Computed values

At the DFT-PBEsol level, ordered Sn0.5Ge0.5 [R3m, #160] shows a lattice parameter a of 4.316 Å, a unit-cell parameter c of 42.71 Å, a ρ_calc of 5.532 g/cm3, an average nearest-neighbor distance ⟨dNN⟩ of 2.628 Å, a minimum distance from Sn to its nearest neighbors of 2.631 Å and a distance from Sn to its farthest first-shell neighbor of 2.754 Å. At the rSCAN level, YB12 [Fm-3m, #225] shows a calculated energy band gap of 0.00 eV. In experiments on it, the band gap is 0 eV (a metal, no gap). At the vdW-DF level, TaOS [Pmn21, #31] shows a density of states within about 0.2 eV of the Fermi energy of 0.505 states/eV per atom. At the HSE06@PBE level, B2Se3 [R-3c, #167] shows a calculated energy band gap of 1.77 eV. According to DFT-PBE, Ge2SiN4 [P21/m] (-3% biaxial strain in the (001) plane) has a distance from Ge to its farthest first-shell neighbor of 1.856 Å and a (001) out-of-plane strain of 2.203 %. At the DFT-PBE level, BaScInSi2 [Cmmm, #65] (biaxial ε∥ = -1.2%, (001) plane) shows a cell volume per atom of 25.0 Å^3/atom. At the rev-vdW-DF2 level, ZrWS4 [P2/m] shows a cell volume per atom of 19.5 Å^3/atom. According to DFT-PBE, CsFeS2 [Immm, #71] (biaxial ε∥ = -1.5%, (001) plane) has a distance from Fe to its farthest first-shell neighbor of 2.218 Å and a (001) out-of-plane strain of 1.238 %.